Calculations on Si2CGe (space group Cm) with PBEsol yield a density of states within about 0.4 eV of the Fermi energy of 0.139 states/eV per atom.